- NbP (niobium phosphide) in P6₃/mmc, starting model isostructural with NiAs: r2SCAN (remark: doubtful: it includes the strain energy of another functional's geometry) energy per atom referenced to the I41md structure 70.15 meV/atom